Simulation summary

| crystal | space group | method | lightness in the CIE L*a*b* color space | CIELAB a* | CIELAB b* | chroma C* |
|---|---|---|---|---|---|---|
| Co3Fe5 | I4/mmm, #139 | r²SCAN | 78 | 1 | 1 | 2 |